First-principles data

| Compound | Symmetry | System | Functional | Remark | Slope of the formation energy with tensile biaxial strain in the (001) plane (charge -1, Fermi level at the valence band top) [meV/%] | Slope of the formation energy with tensile strain under uniaxial stress along [100] (charge -1, Fermi level at the valence band top) [meV/%] |
|---|---|---|---|---|---|---|
| monoclinic ZrO2 | P21/c | Nb on Zr's site next to Sc on Zr's site, in its lowest form at each charge | DD-r2SCAN | the supercell may bias an open shell's anisotropy; not checked against measurements | 23 | -31 |